With r2SCAN ΔSCF, we obtain for non-crystalline InGaZnO4 formed by cooling at 3 kelvin per picosecond (quenched sample no. 1, free of defects) (remark: such values missed their lab check; a learned potential made the glass) a Δ(ΔBE) vs. crystalline In2O3 (mean O 1s BE minus mean In 3d BE) of 0.16 eV, an avg. O 1s − Ga 2p BE separation shift (sample minus β-Ga2O3 crystal) of -0.28 eV and a Δ(ΔBE) vs. crystalline ZnO (mean O 1s BE minus mean Zn 2p BE) of -0.34 eV.